Compound  Space group  Method  Remark  Result
hexagonal Y3PtAl3Si2  P-62m  r2SCAN+rVV10  -  formation energy -1.0 eV/atom
rhombohedral ZrInSeS  R3m  optB88-vdW  -  average DOS within approximately ±0.2 eV of the Fermi level 0.508 states/eV per atom; ⟨vF⟩ 4.307 10⁵ m/s
orthorhombic Na2V2Br5Cl  Amm2  HISS  not the ground state  volume 30 Å3/atom
B33 HfNi  Cmcm  hybrid DFT (HSE06)  -  average DOS within approximately ±0.2 eV of the Fermi level 0.473 states/eV per atom; ⟨vF⟩ 4.023 10⁵ m/s
monoclinic RhBr3  C2/m  rev-vdW-DF2  -  volume 27 Å3/atom
ZrGa2Si  P4/mmm  hybrid DFT (HSE06)  -  bulk modulus B 109 GPa
cubic AgCdIrH6  F-43m  N12  -  lowest optical phonon frequency at Γ (imaginary shown as negative) -327.2 cm-1; average high-frequency dielectric constant 6.224; isotropically averaged refractive index n(λ → ∞) 2.495; optical anisotropy Δn (ne − no) 0.000
monoclinic H4CrO2Br2  C2/m  AM05+U+SOC  -  largest local spin magnetic moment μ_spin 3.817 μ_B; max. abs. orbital moment on a single atom 0.006 μ_B
InGa3P2Sb2  R3m  SOGGA  -  formation energy -0.1 eV/atom
tetragonal NbPt2Cu  P4/mmm  HISS  -  average DOS within approximately ±0.2 eV of the Fermi level 0.719 states/eV per atom; ⟨vF⟩ 4.027 10⁵ m/s
Cu4LiI5  R-3m  DFT (r2SCAN)  -  volume 24 Å3/atom
cubic LiTiPdTl  F-43m  PET-OMAD-S (machine-learned potential)  -  formation energy -0.3 eV/atom